monoclinic ZrO2 in P21/c, N on O's site next to Si on Zr's site, charge +2, spin 1/2, on the O site with 3 Zr at a mean 2.09 Å, about C1 symmetry, nucleus: Zr with 7 O at 2.04 to 2.33 Å, 4.4 Å from the atom with the most spin by HSE (remark: the isotropic part lacks core polarization) → ⁹¹Zr anisotropic hyperfine coupling constant b (A∥ = a + 2b) -0.69 MHz